Simulation summary

Task: estimate the HSE06 hybrid DFT result for Ba₂SrTiMoO₈ (space group #160) (remark: doubtful: it includes the strain energy of another functional's geometry).
Answer: mixing energy relative to Ba₃TiMoO₈ and Sr₃TiMoO₈ in the R3m structure 11.24 meV per atom